Calculated properties

Pd3AuSn6 (R-3m) / r²SCAN / bulk modulus 92 GPa